Task: estimate the r2SCAN+rVV10 result for HgTlNaS2 [C2/m, No. 12].
Answer: m*_h,b 0.46 m₀, hole mass 3° off the a-axis 0.66 m₀ and hole effective mass at 3° from the c* axis 14 m₀

Q: What does r2SCAN+rVV10 give for YLaSe3 [Pnma, No. 62]?
A: The hole effective mass along the a axis is 0.65 m₀, the m*_h,b is 0.87 m₀ and the m_h* along c is 1.2 m₀.

Task: estimate the r2SCAN+rVV10 result for LaPbCsO3 [P21/m, No. 11].
Answer: m_h* at 13° from [101] 4.4 m₀, m*_h,b 6.4 m₀ and m_h* at 2° from [10−1] 7.6 m₀

Task: estimate the r2SCAN+rVV10 result for Ba2P2Se6 [P21/c, No. 14].
Answer: hole effective mass at 5° from the c axis 1.0 m₀, m*_h,b 1.8 m₀ and m_h at 5° to the (100) plane normal 3.7 m₀

Q: What does r2SCAN+rVV10 give for C14H12Cl2N2O [P-1, No. 2]?
A: The m_h* at 13° from [111] is 7.0 m₀ and the effective mass of holes at 8° to the b-axis is 21 m₀.

Q: What does DFT-r2SCAN give for TaLu3O7 [Pnma, No. 62]?
A: The m*_h,b is 1.2 m₀, the m_h* along c is 3.6 m₀ and the hole effective mass along the a axis is 5.1 m₀.

Task: estimate the DFT-r2SCAN result for Al3EuCaO7 [P21, No. 4].
Answer: effective hole mass m_h along the reciprocal axis a* 5.4 m₀ and m*_h,b 15 m₀

Q: What does r2SCAN+U give for Sn2MnF6 [C2/c, No. 15]?
A: The m*_h,b is 0.94 m₀, the hole effective mass at 2° from the c axis is 2.1 m₀ and the m_h at 2° to the (100) plane normal is 9.4 m₀.

Task: estimate the r2SCAN+U result for VCaSb2O8 [Cmmm, No. 65].
Answer: m*_h,b 10 m₀, m_h* along c 14 m₀ and hole effective mass along the a axis 19 m₀

Task: estimate the DFT-r2SCAN result for CuBaF4 [Cmc21, No. 36].
Answer: hole effective mass along the a axis 1.1 m₀ and m_h* along c 15 m₀

Q: What does r2SCAN+U give for MnCsPO3F3 [C2221, No. 20]?
A: The m_h* along c is 32 m₀ and the m*_h,b is 35 m₀.

Task: estimate the DFT-r2SCAN result for PaNa5O5 [C2/m, No. 12].
Answer: hole effective mass at 7° from the c* axis 1.8 m₀, hole mass 7° off the a-axis 3.8 m₀ and m*_h,b 7.9 m₀

Q: What does r2SCAN+rVV10 give for K5USe5 [C2/m]?
A: The m*_h,b is 6.3 m₀, the m_h* at 22° from [101] is 29 m₀ and the m_h* at 8° from [10−1] is 42 m₀.

Q: What does r2SCAN+rVV10 give for SrAs2O4 [C2]?
A: The m_h* at 15° from [10−1] is 1.2 m₀ and the m*_h,b is 4.5 m₀.

Task: estimate the r2SCAN+rVV10 result for PtHg2K2Cl8 [C2/m, No. 12].
Answer: m*_h,b 7.0 m₀, hole effective mass at 11° from the c axis 13 m₀ and m_h at 11° to the (100) plane normal 28 m₀

Task: estimate the DFT-r2SCAN result for Li4CaN2 [I41/amd].
Answer: m_h* (ab plane) 2.3 m₀

Task: estimate the r2SCAN+U+rVV10 result for GaMnBrCl4 [C2/m, No. 12].
Answer: hole effective mass at 17° from the c* axis 6.9 m₀, m*_h,b 8.3 m₀ and hole mass 17° off the a-axis 34 m₀

Task: estimate the r2SCAN+U result for FeYTeO6 [P-31c, No. 163].
Answer: m_h* (ab plane) 7.0 m₀ and m_h* along c 17 m₀

Task: estimate the DFT-r2SCAN result for PdBaNaF6 [C2, No. 5].
Answer: m_h* at 21° from [10−1] 12 m₀ and m*_h,b 22 m₀

Q: What does r2SCAN+rVV10 give for AuHgTlS2 [P2/c, No. 13]?
A: The m*_h,b is 0.48 m₀, the m_h* at 6° from [10−1] is 0.79 m₀ and the m_h* at 17° from [101] is 3.5 m₀.

Q: What does DFT-r2SCAN give for CuPr2BaO5 [P4/mbm, No. 127]?
A: The m_h* (ab plane) is 17 m₀ and the m_h* along c is 2.9 m₀.

Q: What does r2SCAN+rVV10 give for SnIn4Se7 [Pc, No. 7]?
A: The m*_h,b is 2.0 m₀, the hole mass 19° off the a-axis is 2.2 m₀ and the hole effective mass at 19° from the c* axis is 7.2 m₀.

Q: What does r2SCAN+rVV10 give for C24H24FeN6O2S2 [P-1, No. 2]?
A: The m_h* at 3° from [011] is 46 m₀.

Task: estimate the DFT-r2SCAN result for LiSmW2O8 [P-1].
Answer: m_h* at 4° from [1−10] 3.2 m₀, m_h* at 8° from [110] 5.2 m₀ and hole effective mass at 9° from the c* axis 9.6 m₀